Within r2SCAN0, Mg$_2$CdZn$_2$Se$_5$ in #119 is found to have a calculated direct band gap of 3.435 eV.